DFT-PBEsol gives Cs<sub>2</sub>BaIrO<sub>4</sub> (I-4m2, no. 119) (remark: not the ground state) a formation energy per atom of -1.5 eV per atom.
DFT-r2SCAN gives La<sub>4</sub>CoAg<sub>2</sub> (C2/m, no. 12) a density of electronic states g(E) within roughly 0.2 eV on either side of the Fermi level of 0.843 states/eV per atom.
r²SCAN+SOC predicts that Hf<sub>6</sub>Al<sub>2</sub>PN (C2/m, no. 12) (remark: doubtful: it includes the strain energy of another functional's geometry) has a formation energy per atom of -0.9 eV per atom.
DFT (LDA) gives HfZrAg (I4mm, no. 107) a mean atomic volume of 20 A^3/atom.
PET-OMat-S (machine-learned potential) gives NbRhNi<sub>2</sub> (P4/mmm, no. 123) a K<sub>0</sub> of 219 GPa.
PET-MAD-S 1.6 (machine-learned potential) predicts that V<sub>3</sub>Zn<sub>2</sub> (I4/mmm, no. 139) (+0.5% axial strain in the [110] direction) has an energy relative to the unstrained structure of -0.051 meV/atom and a uniaxial stress σ (positive in tension) of -0.326 GPa.
GFN1-xTB (tight binding) gives TiO (P-62m) (+1.5% biaxial strain in the (0001) plane, other dimensions held) a density of electronic states g(E) within roughly 0.2 eV on either side of the Fermi level of 0.961 states/eV per atom, an energy relative to the unstrained structure of 6.265 meV/atom and a half-trace of the in-plane stress tensor (compression negative) of 5.718 GPa.
DFT-HSE06 predicts that Mg4CdSnS6 (P2/m) has a mean atomic volume of 19 A^3/atom.
DFT-r2SCAN gives Ga<sub>3</sub>Al<sub>3</sub>N<sub>5</sub>P (Pmm2, no. 25) (-1.5% strain along [010], no Poisson relaxation) a nearest-neighbor distance averaged over all atoms of 1.954 angstrom, a shortest Ga nearest-neighbour distance of 1.958 angstrom and a largest Ga–ligand distance in the first coordination shell of 1.975 angstrom.
DFT-HSE06 predicts that SbAs3Te6 (P21/m) (+1.2% biaxial strain in the (001) plane) has a calculated E<sub>g</sub>^dir of 0.851 eV, an energy relative to the unstrained structure of 1.160 meV/atom and a half-trace of the in-plane stress tensor (compression negative) of 0.494 GPa.
PET-OMAD-S (machine-learned potential) gives Mg<sub>5</sub>Pd<sub>4</sub>Pt (P4/mmm, no. 123) (+2.25% shear, axes [100] and [001]) an energy relative to the unstrained structure of 1.706 meV/atom and a shear stress component of 1.559 GPa.
DFT-PBEsol gives ZrCd<sub>3</sub> (Pm-3m, no. 221) a K<sub>0</sub> of 90 GPa.